| Formula | System | Method | Result |
|---|---|---|---|
| AlN in the flat-layer P6_3/mmc-type hexagonal structure (planarity imposed), with Mg on 25% and Sn on 25% of cation sites | zero pressure, one Al24Mg12Sn12N48 SQS | r2SCAN+rVV10 | Al effective coordination number 4.3; mean bond length at Al sites 1.962 Å; Mg effective coordination number 4.6; mean bond length at Mg sites 2.117 Å; Sn effective coordination number 4.6; mean bond length at Sn sites 2.093 Å |
| wurtzite AlN with Be on 4.17% of the cation sites and Ti on 4.17% of the cation sites | stress-free, one quasi-random Al44Be2Ti2N48 cell | r2SCAN+rVV10 | Al effective coordination number 4.0; mean bond length at Al sites 1.888 Å; Be effective coordination number 3.9; mean bond length at Be sites 1.826 Å; Ti effective coordination number 4.0; mean bond length at Ti sites 1.916 Å |